First-principles data

bare Ru(0001) vs. methylated amorphous SiO2 standing in for SiOCH, σ(Si-CH3) = 2.8 nm⁻², σ(OH) = 1.4 nm⁻², initial uptake of RuO4 after the inhibitor acetylacetone (enol) (100 Pa; a layer with a one-molecule gap in each cell wherever it stays), precursor partial pressure 10 Pa / transition-state theory on r2SCAN+rVV10 (no better than guessing on published processes) (remark: this method missed its lab check on sticking probabilities; first steps on ideal surfaces, not a film's selectivity; one patch of a glass that a learned potential made; the slab may have a lower form; this approach missed its lab check on selectivity; uptake on Ru(0001) may be too high; uptake on SiOCH may be too low) / log10 of the uptake selectivity for Ru(0001) over SiOCH (ratio of rates) at 150 °C 13.2 / log10 of the uptake selectivity for Ru(0001) over SiOCH (ratio of rates) at 250 °C 11.5 / log10 of the uptake selectivity for Ru(0001) over SiOCH (ratio of rates) at 350 °C 10.2